Task: estimate the BEEF-vdW result for the (110) surface plane of cubic SrLaAuGe (F-43m, cubic) (5.3 Å film) (remark: doubtful: it includes the strain energy of another functional's geometry).
Answer: surface energy 0.62 J/m²

Q: What does DD-RSH-CAM give for a neutral titanium-on-calcium antisite in orthorhombic Ca2TiO4 (Fddd, orthorhombic) (28-atom cell)?
A: The calculated widest gap near the Fermi level is 3.525 eV, the calculated gap between filled and empty levels is 3.371 eV, the net spin moment of the cell is 2 μB and the largest spin moment on one atom is 1.522 μB.

Task: estimate the r2SCAN meta-GGA result for a thin (11-20)-oriented layer of LaTaSi3 (about 9 Å thick (on the ordered crystal's own axes)).
Answer: density of states within about 0.2 eV of the Fermi level 0.667 states/eV per atom

Task: estimate the r2SCAN+rVV10 result for a neutral oxygen vacancy defect in trigonal IrCoPbO6 (P312, trigonal) (27-atom cell, from the pure elements) (remark: doubtful: it includes the strain energy of another functional's geometry).
Answer: formation energy 2.32 eV

Q: What does TM give for Be substituting for Co in Co2ZrSi2 (I4/mmm) (1 in 10) (remark: doubtful: it includes the strain energy of another functional's geometry)?
A: The substitution energy is 1.06 eV.

Task: estimate the SevenNet-l3i5 (machine-learned potential) result for La2YIn3SeS5 (Cm).
Answer: volume 29.1 Å³ per atom

Task: estimate the r2SCAN meta-GGA result for monoclinic CaHf2Ni9 (C2/m, monoclinic).
Answer: lattice constant a 8.400 Å, lattice constant b 4.849 Å and lattice constant c 8.292 Å

Q: What does DFT (PBEsol) give for a neutral silicon vacancy defect in tetragonal TiCuGeSi (P4/nmm, tetragonal) (32-atom cell)?
A: The density of states within about 0.4 eV of the Fermi level is 0.486 states/eV per atom.

Q: What does r2SCAN meta-GGA give for substitutional arsenic on the oxygen site (4-fold site) in GdFeO3-type YVO3 (1 in 24)?
A: The substitution energy is 8.19 eV.

Task: estimate the r2SCAN+SOC result for substitutional zinc on the silver site (site 2 of 4) in triclinic Ag4Al7 (P1, triclinic) (1 in 12) (remark: doubtful: it includes the strain energy of another functional's geometry).
Answer: substitution energy -0.01 eV

Q: What does r2SCAN meta-GGA give for the (100) surface plane of orthorhombic GaB2P3 (Imm2, orthorhombic) (8.4 Å film)?
A: The calculated band gap is 0.90 eV.

Q: What does MACE-MPA-0 (machine-learned potential) give for trigonal RbInBiH (P3m1, trigonal)?
A: The volume is 32.1 Å³ per atom.

Q: What does DFT (PBEsol) give for triclinic Ti3Se5 (P-1, triclinic)?
A: The density of states within about 0.4 eV of the Fermi level is 0.568 states/eV per atom.

Q: What does r2SCAN meta-GGA give for tetragonal AgZn4 (I4/mmm, tetragonal)?
A: The volume is 14.8 Å³ per atom.

Q: What does HISS give for tetragonal Fe7Co5Ni2 (P4/mmm, tetragonal)?
A: The density of states within about 0.4 eV of the Fermi level is 0.142 states/eV per atom, the spin polarisation near the Fermi level is 52.46 % and the largest spin moment on one atom is 3.446 μB.

Q: What does vdW-DF2 give for substitutional cobalt on the nickel site in hexagonal Sr2NiCuSb2 (P-6m2, hexagonal) (1 in 4) (remark: doubtful)?
A: The density of states within about 0.4 eV of the Fermi level is 0.476 states/eV per atom.

Q: What does r2SCAN meta-GGA give for Zn substituting for Al in ZrIrNiAl (F-43m) (1 in 8)?
A: The lattice constant a is 6.228 Å, the mean distance from the doped site to its 8 nearest neighbours is 2.744 Å and the change in volume per atom is -0.123 %.

Task: estimate the DFT (PBEsol) result for substitutional platinum on the tin site in cubic MnCo2Sn (Fm-3m, cubic) (1 in 8).
Answer: density of states within about 0.4 eV of the Fermi level 0.555 states/eV per atom, spin polarisation near the Fermi level 18.45 %, net spin moment of the cell 41.96 μB and largest spin moment on one atom 3.147 μB

Q: What does N12 give for orthorhombic PdCu2Ag6 (Immm, orthorhombic)?
A: The calculated band gap is 0.00 eV.

Q: What does MACE-MPA-0 (machine-learned potential) give for substitutional boron on the carbon site in beta-cadmium(II) oxalate (1 in 8)?
A: The substitution energy is -1.12 eV.

Q: What does PET-OMat-S (machine-learned potential) give for the neutral selenium self-interstitial in rhombohedral Be2CdZn2Se5 (R3m, rhombohedral) (40-atom cell, from the pure elements)?
A: The formation energy is 1.68 eV.

Task: estimate the PBEsol+DMFT result for YRuSi (P4/nmm).
Answer: largest lasting moment of a d shell in the paramagnet 0.054 μB, largest instantaneous moment of a d shell 1.428 μB and mass enhancement of the quasiparticles 1.043

Task: estimate the rev-vdW-DF2 result for monoclinic Al2Se5 (Cc, monoclinic).
Answer: formation energy -0.60 eV per atom

Q: What does HSE06 hybrid DFT give for substitutional copper on the niobium site in monoclinic niobium tetratelluride (NbTe4) (C2/c, monoclinic) (1 in 6) (remark: doubtful: it includes the strain energy of another functional's geometry)?
A: The substitution energy is 2.72 eV.